DFT results

HfZr2Zn3 (P4/mmm) / PBEsol / density of states within about 0.4 eV of the Fermi energy 0.479 states/eV per atom
CuInSn2 (P4/mmm), (110) face, 11.3 Å film / HSE06 / density of states within about 0.2 eV of the Fermi energy 0.396 states/eV per atom
K2HgGeSe4 (I-42m), (100) face, 7.9 Å film / HSE06 / IP 6.13 eV
Ru8GeSi7 (P4/mmm), neutral Si vacancy (site 1 of 5), 32-atom cell / MGGAC / density of states within about 0.4 eV of the Fermi energy 0.226 states/eV per atom
MgAg5 (Amm2) / TM / density of states within about 0.4 eV of the Fermi energy 0.280 states/eV per atom
NbMo4 (I4/m), Hf substituting for Nb, 1 in 5 / PBEsol / ΔE_sub 0.02 eV
Li2TeI6 (R-3) / PET-MAD-S 1.6+D3(BJ) (machine-learned potential) / C44 6.21 GPa / ν (Hill average) 0.230
Rb2LiCrI6 (P-3m1), (10-10) surface, 13.6 Å film / HSE06 / largest local spin magnetic moment μ_spin 3.285 μ_B
monoclinic fergusonite LuNbO4, Dy dopant on a Lu site, 25% Dy / PBEsol (remark: doubtful) / calculated occupied-unoccupied gap 0.000 eV
Sr2Rh4InAs3 (P-4m2), neutral missing Rh atom (site 1 of 3), 30-atom cell / r²SCAN+D3(BJ) / density of states within about 0.4 eV of the Fermi energy 0.521 states/eV per atom
Fe4Co8SiGe3 (Pm-3m) / PBEsol / magnetic moment 1.31 μ_B/atom
SrLa3Au4 (P4/mmm) / r²SCAN+SOC / density of states within about 0.4 eV of the Fermi energy 0.721 states/eV per atom
SrPd2GaSn (P4/nmm), neutral Sn vacancy, 30-atom cell / PBEsol / average nearest-neighbor outward relaxation at the defect site -0.529 Å / largest displacement magnitude among host-lattice atoms 0.961 Å
HfTa3V8 (P3m1) / r²SCAN+D3(BJ) / formation energy per atom -0.08 eV atom⁻¹
VS2N3Cl2 (P-1) / rev-vdW-DF2 / hole effective mass mh* harmonically averaged over directions 4.004 m_e
Co3Ga3Ge (R-3m) / r²SCAN / a 7.965 Å / lattice parameter c 4.950 Å